According to HSE06, tetragonal Ti₂PtNi₂ (space group No. 127) has a density of states within about 0.2 eV of the Fermi level of 0.330 states/eV per atom.
According to PBEsol, trigonal Sr₂MgNiIn₆ (space group No. 164) has a density of states within about 0.2 eV of the Fermi level of 0.541 states/eV per atom, a shear modulus (Hill average) of 21.94 GPa, a Young's modulus (Hill average) of 56.74 GPa, an elastic constant C11 of 85.98 GPa, an elastic constant C12 of 33.97 GPa and an elastic constant C13 of 28.14 GPa.
According to HSE06, tetragonal Ca₅Pd₄Ag (101) (space group No. 123) (film thickness 3.4 Å) (remark: doubtful) has a density of states within about 0.2 eV of the Fermi level of 0.472 states/eV per atom.
At the r2SCAN+rVV10 level, orthorhombic TaIr₅ (010) (space group No. 65) (film thickness 17.4 Å) shows a density of states within about 0.2 eV of the Fermi level of 0.773 states/eV per atom.
According to PBEsol, tetragonal Ta₃B₂ (space group No. 127) has a density of states within about 0.2 eV of the Fermi level of 0.269 states/eV per atom.
At the v2-sregTM level, orthorhombic TaCo₂B₄ (space group No. 71) shows a density of states within about 0.2 eV of the Fermi level of 0.274 states/eV per atom.
According to PBEsol, the (100) surface of CaPtSiGe2 (space group I4mm) (8.7 Å film) (remark: doubtful) has a density of states within about 0.2 eV of the Fermi level of 0.381 states/eV per atom.
At the HSE06 level, monoclinic NbPt₄Pd₂ (space group No. 12) shows a density of states within about 0.2 eV of the Fermi level of 0.564 states/eV per atom.
According to PBEsol, trigonal Y₂Pt₄InAl (space group No. 164) has a density of states within about 0.2 eV of the Fermi level of 0.522 states/eV per atom, a shear modulus (Hill average) of 44.14 GPa, a Young's modulus (Hill average) of 120.0 GPa, an elastic constant C11 of 205.3 GPa, an elastic constant C12 of 138.1 GPa and an elastic constant C13 of 100.9 GPa.
According to PBEsol, a (100) film of AuCu2Zn (about 8 Å thick, with Pd for the outermost Au) (remark: doubtful) has a density of states within about 0.2 eV of the Fermi level of 0.403 states/eV per atom.
At the mTASK level, tetragonal SrPd₄Si₂ (001) (space group No. 136) (film thickness 9.4 Å) (remark: doubtful) shows a density of states within about 0.2 eV of the Fermi level of 0.516 states/eV per atom.
At the r2SCAN+D3(BJ)-ATM level, monoclinic FrVTe₂ (001) (space group No. 15) (film thickness 11.3 Å) shows a density of states within about 0.2 eV of the Fermi level of 0.337 states/eV per atom, a spin polarisation near the Fermi level of 100 % and a largest spin moment on one atom of 2.214 μB.
At the vdW-DF2 level, tetragonal LaCoPdSb₂ (110) (space group No. 129) (film thickness 4.5 Å) shows a density of states within about 0.2 eV of the Fermi level of 0.784 states/eV per atom.
At the BEEF-vdW level, hexagonal Sr₆ZnBi₂ (10-10) (space group No. 189) (film thickness 15.3 Å) shows a density of states within about 0.2 eV of the Fermi level of 0.608 states/eV per atom.
According to PBEsol, tetragonal Nb₄Mn₅Al (space group No. 123) has a density of states within about 0.2 eV of the Fermi level of 0.865 states/eV per atom, a spin polarisation near the Fermi level of -51.32 %, a shear modulus (Hill average) of 87.51 GPa, a Young's modulus (Hill average) of 231.8 GPa, an elastic constant C11 of 391.3 GPa and an elastic constant C12 of 134.0 GPa.
At the r2SCAN level, orthorhombic ScZnIn₂ (001) (space group No. 63) (film thickness 7.4 Å) (remark: doubtful) shows a density of states within about 0.2 eV of the Fermi level of 0.622 states/eV per atom.
At the HSE06 level, tetragonal Ti₂CrRh (space group No. 123) shows a density of states within about 0.2 eV of the Fermi level of 0.626 states/eV per atom and a mean Fermi velocity of 4.078 10⁵ m/s.
According to r2SCAN, Heusler TaNi₂Ga (110) (film thickness 6.3 Å) has a density of states within about 0.2 eV of the Fermi level of 0.796 states/eV per atom.
At the HSE06 level, orthorhombic Pd₂SnP (001) (space group No. 62) (film thickness 13.6 Å) (remark: doubtful) shows a density of states within about 0.2 eV of the Fermi level of 0.283 states/eV per atom.
At the PBEsol level, tetragonal CaZn₄Al₂ (101) (space group No. 139) (film thickness 4.1 Å) shows a density of states within about 0.2 eV of the Fermi level of 0.551 states/eV per atom.
At the PBEsol level, hexagonal Ti₂Al (10-10) (space group No. 189) (film thickness 8.7 Å) shows a density of states within about 0.2 eV of the Fermi level of 0.953 states/eV per atom.
According to AM05, tetragonal La₂Sc₂BiSb (100) (space group No. 107) (film thickness 4.5 Å) has a density of states within about 0.2 eV of the Fermi level of 1.989 states/eV per atom.
At the PBEsol level, ZrCoPt2 (space group I4/mmm) shows a density of states within about 0.2 eV of the Fermi level of 0.680 states/eV per atom, a mean Fermi velocity of 3.104 10⁵ m/s, a spin polarisation near the Fermi level of -46.02 %, a shear modulus (Hill average) of 103.3 GPa, a Young's modulus (Hill average) of 268.9 GPa and an elastic constant C11 of 302.7 GPa.
According to r2SCAN+SOC, hexagonal Zr₄SiC₂P (11-20) (space group No. 187) (film thickness 8.4 Å) has a density of states within about 0.2 eV of the Fermi level of 0.324 states/eV per atom.